Calculated properties

According to RPBE//rev-vdW-DF2, the reaction SiC* → C* + Si* on Si-terminated C54-TiSi2(111) (remark: not checked against measurements; the surface itself rearranges) has a ΔE_rxn (species adsorbed separately) of 0.53 eV.
According to r²SCAN+rVV10 with HSE06 band edges + a polaron self-interaction correction, Zn on B's site in h-BN in P63/mmc (remark: the host's gap may be too narrow; this method missed its lab check) has a trap level Et − Ev (-1/0) of 2.54 eV and a trap depth Ec − Et (-1/0) of 2.97 eV.
At the HSE06 (relaxed in HSE06) level, amorphous Ga-Zn-O (Ga:Zn = 1:2) containing one interstitial H2 molecule (Fermi level at the bottom of the conduction band, with H2 gas as the reference state) (remark: a learned potential made the glass; not checked against measurements) shows a standard deviation of the formation energy of intact H2 over void-adjacent sites in charge state 0 of 0.08 eV.
At the r²SCAN level, an O atom (bonded to 3 In and 1 Zn; to 3 In without the defect; 2.92 Å from the defect) at interstitial H (charge -1; as a hydroxyl; nearest metals Ga at 2.4 Å, In at 2.6 Å, Zn at 2.7 Å, In at 2.7 Å and In at 2.9 Å) in amorphous In-Ga-Zn oxide (In:Ga:Zn = 3:1:2) (remark: not checked against measurements; a learned potential made the glass; metals trap two of the electrons, and in HSE06 such forms are almost never as stable as charge +1; includes a lasting rearrangement of the glass; without the cell's charged background, about 0.2 eV higher per unit of positive charge; with the core hole its sign may differ) shows an O 1s binding energy shift without final-state effects, relative to the O average in the defect-free film of -0.02 eV and a defect-induced initial-state shift in the O 1s binding energy of the same atom of 0.29 eV.
At the HSE06-D3(BJ)//r²SCAN+rVV10 with a ωB97M-V cluster correction level, the etch step (*Ge)SiF3 + *Ge-F → *Ge + *Ge + SiF4(g) (SiF4 leaving, with a neighbour's F; once the site has reacted with 2 F2; Ge in place of two of the site's Si neighbours) on F-terminated Si(100)-(2×1), one F per dimer atom (in-plane supercell area: 1.18 nm2) (remark: not checked against measurements) shows an energy change of the surface reaction up to the adsorbed products, without desorption of -0.28 eV.
According to r²SCAN+rVV10, initially bare NiAl(110), after adsorbing 26.0 O per nm² (0.92 nm² cell) (remark: a rebuilt layer, which a real surface needn't reach; this method missed its lab check on level shifts) has a work function (WF) of 8.13 eV and a change in surface work function compared with the surface before modification of 3.26 eV.
At the optB88-vdW//rev-vdW-DF2 level, *TaCl5 → *TaCl4 + *Cl on Al3Ta(110) (Al-terminated) (remark: the same calculation in rev-vdW-DF2 missed its lab check; the program warned about an electronic state) shows an activation energy from the adsorbed reactant of 0.30 eV and a transition-state energy referenced to the vapour-phase reactant of -2.03 eV.
At the r²SCAN level, Hf at the Σ3 (112)[1-10] symmetric tilt grain boundary in bcc Mo (one solute atom per 0.73 nm²) (remark: this method missed its lab check) shows a ΔE_seg for the most stable segregation site, bulk Mo substitutional reference (negative = attractive) of -0.04 eV.
According to r²SCAN, an O atom (bonded to 1 In and 2 Ga; 3.71 Å from the defect) at an O vacancy (charge 0; the missing O was bonded to 1 In and 2 Ga; nearest metals In at 1.4 Å, Ga at 2.0 Å, Ga at 2.5 Å, Zn at 3.5 Å and Ga at 3.5 Å) in amorphous phase of In-Ga-Zn-O with 2:3:1 cation stoichiometry (remark: not checked against measurements; a learned potential made the glass; with the core hole its sign may differ) has an O 1s binding energy shift without final-state effects, relative to the O average in the defect-free film of -0.07 eV and a defect-induced initial-state shift in the O 1s binding energy of the same atom of 0.10 eV.
At the r²SCAN+rVV10 level, SiMe3(NMe2) adsorbed on amorphous Al2O3 with 7.2 OH per nm² (molecular adsorption, coverage 0.90 nm⁻²) (remark: one small patch, and a learned potential made the glass; the surface is metastable, as it has a lower form) shows a net Bader charge of the adsorbate of 0.01 e and a vacuum level shift ΔE_vac due to adsorption of -0.80 eV.
At the rev-vdW-DF2 level, the surface reaction MoBr4* + SiI3* ⟶ MoBr3* + SiBrI3* on the Si-terminated Mo3Si(110) slab shows a Mo-Br bond length in the transition state (breaking bond) of 3.14 Å, a Br-Si separation at the saddle point for the nascent bond of 4.13 Å, a magnitude of the TS imaginary frequency with the slab atoms held fixed of 35 cm-1, a net atomic Bader charges summed over the adsorbate in the transition state of -1.26 e and a change in forward activation energy on including zero-point energy of 0.00 eV.
At the r²SCAN level, interstitial H in amorphous In-Ga oxide (In:Ga = 1:1) (mean over sites) (remark: a learned potential made the glass; not checked against measurements) shows a lowest single-hop barrier for proton transfer to another O, charge +1 of 0.70 eV.